First-principles data

At the r²SCAN+U level, ScTi2VO6 [P1, #1] shows a Sc RMS displacement per axis at 0 K of 0.041 Å, a Ti RMS displacement per axis at 0 K of 0.039 Å, a V RMS displacement per axis at 0 K of 0.039 Å and an O RMS displacement per axis at 0 K of 0.054 Å.
According to r²SCAN+U, SrBiMnFeO6 [R3, #146] has a Sr RMS displacement per axis at 0 K of 0.039 Å, a Bi RMS displacement per axis at 0 K of 0.032 Å, a Mn RMS displacement per axis at 0 K of 0.034 Å, a Fe RMS displacement per axis at 0 K of 0.038 Å and an O RMS displacement per axis at 0 K of 0.057 Å.
According to r2SCAN, tantalum pentoxide (Ta2O5) [Pmmn, #59] has a Ta RMS displacement per axis at 0 K of 0.026 Å and an O RMS displacement per axis at 0 K of 0.059 Å.
At the r2SCAN level, Mn2WSe4 [P1, #1] shows a Mn RMS displacement per axis at 0 K of 0.045 Å, a W RMS displacement per axis at 0 K of 0.031 Å and a Se RMS displacement per axis at 0 K of 0.042 Å.